Q: What does r²SCAN+rVV10 give for the etch step (*Ge)2(*GeH)GeH + HCl(g) → (*Ge)2GeHCl + *GeH2 (HCl breaking the Ge-Ge dimer bond) on hydrogen-passivated Ge(100)-2×1 surface with one hydrogen atom on each dimer atom (1.28 nm² cell)?
A: The Ge-Cl distance at the transition state (a bond that the reaction forms) is 3.22 Å, the Ge-H distance at the transition state (a bond that the reaction forms) is 1.78 Å, the scissile Cl–H bond length in the transition structure is 1.96 Å, the TS bond distance of the Ge–Ge bond cleaved in the reaction is 3.09 Å and the lower bound on the imaginary frequency of the transition state is 628 cm-1.